Simulation summary

Formula; Symmetry; Case; Functional; Remark; Result
BeWH4CO4; P63mc; -; r2SCAN+rVV10; -; "hole self-trapping energy 0.30 eV; separation between the STH level and the top of the valence band 0.90 eV"
Y2Mg7OsAu8Sn9; Imm2, orthorhombic; -; PBEsol; -; magnetization M 0.00 μB/atom
MoCr3C2N2; Fmm2, orthorhombic; -; r2SCAN; -; E_form -0.25 eV per atom
CsLi14TaSb4S20; P21; -; r2SCAN+rVV10; -; magnetization M 0.00 μB/atom
Pd2Cu5Hg2; Cmmm, orthorhombic; (010) facet; RPBE; relaxed again to a volume 8% larger than its try's; "Ead of O using RPBE 2.49 eV; RPBE adsorption energy of OOH 4.14 eV; ΔE_O* − ΔE_OOH* from RPBE -1.64 eV"
LiCd8Be6AlTe16; P-4; -; r2SCAN+rVV10; -; computed energy band gap 1.94 eV
W2TeI2; Cmcm, orthorhombic; -; HSE06; -; "computed minimum direct band gap 1.04 eV; computed band gap with SOC 1.01 eV"
ZrTaRu2; Fm-3m; -; r2SCAN+rVV10; -; "G 64 GPa; E-modulus 177 GPa"
TlSnNb2S4; P-3m1, trigonal; -; PBEsol; -; cell volume per atom 20.1 A^3/atom
Sr3Nb2O7; I4/mmm, tetragonal; -; r2SCAN+rVV10; -; magnetization M 0.00 μB/atom
Ca3Al2P4; C2/c, monoclinic; -; QSGW with the vertex; -; "fundamental gap from vertex-corrected quasiparticle self-consistent GW 2.39 eV; minimum direct band gap from QSGW with vertex corrections 2.39 eV"
Y6Hf12Ga4N9; C2/m, monoclinic; -; r2SCAN; -; E_form -1.35 eV per atom
V2W3O14; Pmmn, orthorhombic; -; r2SCAN+D4; -; E_form -2.38 eV per atom
PdAl2Br8; C2/m, monoclinic; -; r2SCAN+rVV10; -; computed energy band gap 1.62 eV
NaAlSnP2; R3m, rhombohedral; (10-11) facet; r2SCAN+rVV10; -; specific surface energy 0.73 J/m2
KSc3O5; P21/m, monoclinic; -; r2SCAN+rVV10; -; magnetization M 0.00 μB/atom
MgZr4N5; I4/m, tetragonal; -; r2SCAN; 100% if the elements aren't told apart; fraction of the Wulff shape covered by the predominant {hkl} family 67 %
PbPa2O6; Immm, orthorhombic; (010) facet; r2SCAN; -; specific surface energy 0.60 J/m2
Cs3BiO3; P213, cubic; -; HSE06; -; E_form -1.29 eV per atom
PtTiS4; P-3m1; -; r2SCAN+rVV10; -; E_form -0.98 eV per atom
aluminum vanadate; C2/m, monoclinic; -; r2SCAN+rVV10; -; cell volume per atom 10.5 A^3/atom
Ti3InB; Pm-3m; -; r2SCAN; -; magnetization M 0.00 μB/atom
Cu5Zr12N18; P-62m, hexagonal; -; PBEsol; -; magnetization M 0.00 μB/atom
Ag2HfCl6; P-31m, trigonal; -; r2SCAN+rVV10; -; "calculated density 4.73 g/cm³; energy relative to competing phases 9 meV per atom; cohesive energy of the solid 3.83 eV per atom"